First-principles data

Within DFT-HSE06, Y on Si's site in 4H-SiC in P63mc (in its lowest form at each charge) (remark: not checked against measurements) is found to have a lowest principal elastic dipole moment at charge -1 and E_F = E_v (positive sign: defect expands the lattice) of 19.6 eV, a middle eigenvalue of the elastic dipole tensor, charge state -1, E_F at the valence band maximum (positive for lattice expansion) of 22.5 eV and a P_1 in the -1 charge state for E_F = E_v (elastic dipole principal values ordered P_1 ≥ P_2 ≥ P_3, positive for dilatation of the crystal) of 22.5 eV.
A Sr dopant on a Sn site (Sr_{Sn}) in zinc orthostannate in P4_122 was studied in DFT-r2SCAN, where its distance between Sr and its nearest neighbor O in the 0 charge state equals 2.31 Å, its Sr displacement from the ideal lattice site, charge state 0 equals 0.34 Å, its distance between Sr and its nearest neighbor O in the -1 charge state equals 2.30 Å, its Sr displacement from the ideal lattice site, charge state -1 equals 0.21 Å, its distance between Sr and its nearest neighbor O in the -2 charge state equals 2.33 Å and its Sr displacement from the ideal lattice site, charge state -2 equals 0.18 Å.
The reaction HfCl4 → HfCl3* + Cl* at a full inhibitor layer of butyltrihydroxysilane (bound by Si(nBu)(OH)3 → SiC4H11O3* + ½ H2; 5.4 per nm²), less one molecule per cell, on bare W(110) (1.48 nm² cell) was studied in rev-vdW-DF2//r2SCAN+rVV10 (remark: not checked against measurements; the inhibitors move aside, over an unknown barrier; the reference layer relaxed to a lower form; the top may be a constrained point on the way into the layer), where its TS energy relative to separated reactants equals 1.98 eV and its shift of the transition-state energy by the inhibitor, inhibited less uninhibited surface, each at its best site equals 4.60 eV.
Within DFT-r2SCAN, a Zr dopant on a Ta site (Zr_{Ta}) in B-tantala in C2/c is found to have a number of unpaired electrons in the +1 charge state of 0.0, a number of unpaired electrons in the 0 charge state of 1 and a number of unpaired electrons in the -1 charge state of 0.0.
Within r2SCAN-D4/SMD//B3LYP-D4 with 12 explicit outer waters, Cl⁻ coordination to the [BiCl2(H2O)6]⁺ cation in water, giving neutral [BiCl3(H2O)3] with loss of 3 H2O (remark: the same calculation in ωB97M-V/SMD missed its lab check; the method's mean absolute error on like measurements is 1.9 log units) is found to have a log10 of the stability constant at 25 °C of 1.9.
Within DFT-r2SCAN, amorphous Pd80Si20 (without spin) (remark: a learned potential made the glass) is found to have a mean QTAIM (Bader) charge of Pd of -0.27 e and a mean QTAIM (Bader) charge of Si of 1.08 e.
The C-C pair (C_{N}–C_{Si}) in β-silicon nitride (charge -1, Cs symmetry, local vibrational mode: the only one found about its light atoms, shared by the defect's C and C) was studied in PBEsol at r2SCAN's lattice (remark: further local modes may be missing), where its harmonic frequency ω equals 1466 cm^-1.
Within DD-PBE0 + transition-state theory with r2SCAN prefactors, O-site vacancy in amorphous quaternary In–Ga–Zn–O, In:Ga:Zn = 1:3:6 (model 1 (154 atoms/cell)) (remark: a learned potential made the glass; not checked against measurements) is found to have a common logarithm of the defect's diffusion coefficient in cm² s⁻¹, charge state +2, 100 °C of -24.2, a common logarithm of the defect's diffusion coefficient in cm² s⁻¹, charge state +2, 200 °C of -19.2, a common logarithm of the defect's diffusion coefficient in cm² s⁻¹, charge state +2, 300 °C of -15.8 and a common logarithm of the defect's diffusion coefficient in cm² s⁻¹, charge state +2, 400 °C of -13.5.
Within a collision-limit estimate on PBE0-D3(BJ), the gas-phase reaction PCl2I → PCl2 + I (remark: not checked against measurements) is found to have an upper-bound log10 k(p→∞) at 200 °C, with k in s⁻¹ of -4.3, an upper-bound log10 k(p→∞) at 300 °C, with k in s⁻¹ of -0.8 and an upper-bound log10 k(p→∞) at 400 °C, with k in s⁻¹ of 1.7.
Within B2GP-PLYP-D3(BJ)//ωB97X-D3(BJ), the gas-phase ion-pair formation e⁻ + n-C3F7I → CF3CF2CFI⁺ + F⁻ + e⁻ (parent molecule: heptafluoro-1-iodopropane) (remark: not checked against measurements) is found to have a thermochemical onset at 0 K of 9.85 eV.
Within ωB97M-V//ωB97X-D3(BJ), gaseous Ru(NH3)⁺ (cation of: ammineruthenium) is found to have a ground-state multiplicity of 4.
Within HISS + transition-state theory with r2SCAN prefactors, H interstitial in amorphous In-Ga-O (In:Ga = 3:1) (model 4 (180 atoms/cell)) (remark: a learned potential made the glass; the activation energy is too high, to judge by measurements; the highest saddle's energy is only estimated) is found to have an activation energy of the defect's diffusivity at charge +1, 100 to 400 °C of 1.00 eV and a log10 D_0 (cm²/s), q = +1, 100–400 °C of -2.1.